{"formula": "4H-SiC(000-1), with one H on each top C atom", "case": "etch step (*Si)3CH + Br(g) → (*Si)3C• + HBr(g) (Br• taking H), 0.98 nm² cell", "xc": "RPBE//r2SCAN+rVV10", "remark": "r2SCAN+rVV10 missed its lab check on barriers; no saddle was found; on the hexagonally stacked one of this polytype's two terraces; semilocal DFT tends to lower or remove radicals' barriers; the gas has taken charge in one state, which semilocal DFT tends to put too low", "activation barrier (from the adsorbed state) [eV]": 1.14}
{"formula": "reaction MoH2Cp2* → MoHCp2* + H* on Mo(321) precovered with 1.8 (Cp) per nm²", "case": "simulation cell of 1.67 nm² in the surface plane", "xc": "rev-vdW-DF2", "Mo-H distance in the transition state (breaking bond) [Å]": 2.10, "magnitude of the transition state's imaginary frequency (rigid slab) [cm-1]": 386, "net Bader charge on the adsorbate in the transition state [e]": -1.71, "zero-point correction to the forward barrier [eV]": -0.04}
{"formula": "gaseous Ga(SiH3)3", "case": "name: tris(silyl)gallium", "xc": "binary-encounter-Bethe (BEB) theory on Hartree-Fock orbitals with an ωB97M-V threshold", "remark": "this method missed its lab check", "peak total electron-impact ionization cross section [Å²]": 16.8}
{"formula": "bare Cu(111)", "case": "C atom (in C10H14CuO4; bonded to 3 H and C; one of 4 alike) of the adsorbed product of the step Cu(acac)2 → Cu(acac)* + acac*, coverage 1.14 per nm²", "xc": "r2SCAN+rVV10", "remark": "the product may have lower forms", "bond length C-H [Å]": 1.09, "bond length C-C [Å]": 1.50, "height above the adsorbate-free surface's top heavy atom [Å]": 3.7}
{"formula": "one Zr atom on free-standing monolayer 1H-MoSe2 with one Mo vacancy", "case": "where it lands, in a periodic sheet of 80 atoms", "xc": "r2SCAN+rVV10", "highest filled level relative to the vacuum (on the atom's side) [eV]": -4.42, "lowest empty level relative to the vacuum (on the atom's side) [eV]": -4.12}
{"formula": "ZnSe (zinc monoselenide)", "case": "silver dopant on a zinc site (AgZn), most stable configuration of each charge state", "xc": "DFT-r2SCAN", "remark": "not checked against measurements", "relaxation volume (charge 0) [Å³]": 6.6, "slope of the formation energy with tensile biaxial strain in the (001) plane (charge 0, minimum over orientations) [meV/%]": -68, "slope of the formation energy with tensile biaxial strain in the (001) plane (charge 0, maximum over orientations) [meV/%]": 1, "slope of the formation energy with tensile strain under uniaxial stress along [110] (charge 0, minimum over orientations) [meV/%]": -34, "slope of the formation energy with tensile strain under uniaxial stress along [110] (charge 0, maximum over orientations) [meV/%]": 0}
{"formula": "sinoite (disilicon dinitride oxide)", "case": "boron–boron defect pair (BSi–BSi), most stable configuration of each charge state", "xc": "DFT-HSE06", "remark": "not checked against measurements", "relaxation volume (charge -1, Fermi level at the valence band top) [Å³]": -16.7, "relaxation volume (charge -1, Fermi level at the conduction band bottom) [Å³]": -26.0}
{"formula": "amorphous InGaZnO₄ surface with 6.9 OH groups per nm²", "case": "those unreacted O-H bonds that were held in place (5 per cell) around the step O-H* + O-HfCl3* → (O)2HfCl2* + HCl (earlier: HfCl4 binds at O-H and loses Cl as HCl), lateral cell size 1.2 nm²", "xc": "finite-field PBEsol", "remark": "not checked against measurements; one small patch, and a learned potential made the glass; the product may have lower forms; each bond is taken as a local mode", "summed infrared intensity of their stretches (after the step, field normal to the surface) [km/mol]": 116}